Simulation summary

Crystal, Case, Functional, Remark, Result
"Si(100)-(2×1) with every dimer capped by one OH and one H, the OH groups aligned on one side of the row", "surface Si atom (bonded to O and 3 Si; 2.6 Å below the adsorbate-free surface's top heavy atom) beside reacted H2O2 (split into 2 × OH (on Si)), adsorbed at an areal density of 0.85/nm²", PBEsol ΔSCF on r2SCAN+rVV10 geometries, other products may be lower, "core-level Si 2p3/2 binding energy (from the vacuum level of the adsorbate-free surface, calibrated to one measured line) 104.51 eV; core-level Si 2p3/2 binding-energy shift (relative to the substrate's own line) 0.80 eV"
"bare NiSi(010), in the setting Pnma, whose b is the shortest axis", "surface Si atom (bonded to H, 4 Ni and Si; 0.1 Å above the adsorbate-free surface's top heavy atom; one of 2 alike) beside reacted H2Se (split into Se (on Ni and Si) and 2 × H (on Si)), coverage 0.89 per nm²", PBEsol ΔSCF on r2SCAN+rVV10 geometries, "its lab check passed, but had no case like this; the thin slab distorts; the surface is metastable, as it has a lower form; other products may be lower", "core-level Si 2p3/2 binding energy (from the Fermi level, calibrated to one measured line) 99.31 eV; core-level Si 2p3/2 binding-energy shift (relative to the substrate's own line) -0.46 eV"
bare β-Si3N4(0001), "surface Si atom (bonded to 3 N, and to O of the adsorbate; 0.2 Å below the adsorbate-free surface's top heavy atom) beside reacted EtOH (split into C2H5O (on Si) and H (on N)), coverage 0.67 per nm²", r2SCAN ΔSCF on r2SCAN+rVV10 geometries, "its lab check passed, but had no case like this; the surface is metastable, as it has a lower form; other products may be lower", "core-level Si 2p3/2 binding energy (from the vacuum level of the adsorbate-free surface, calibrated to one measured line) 107.26 eV; core-level Si 2p3/2 binding-energy shift (relative to the substrate's own line) 0.45 eV; initial-state part of the Si 2p3/2 shift (relative to the substrate's own line) 0.16 eV; final-state (screening) part of the Si 2p3/2 shift (relative to the substrate's own line) 0.29 eV"
bare CoSi₂(111) slab whose topmost trilayer is Si–Co–Si, "surface Si atom (bonded to 3 Co and 2 Si, and to C and W of the adsorbate; 0.1 Å below the adsorbate-free surface's top heavy atom) beside intact adsorbed W(CO)6, adsorbed at an areal density of 0.91/nm²", PBEsol ΔSCF on r2SCAN+rVV10 geometries, "its lab check passed, but had no case like this; partly dissociated, with a bond stretched by over 18%; at best metastable, as a reacted form is lower", "core-level Si 2p3/2 binding energy (from the Fermi level, calibrated to one measured line) 99.52 eV; core-level Si 2p3/2 binding-energy shift (relative to the substrate's own line) -0.06 eV"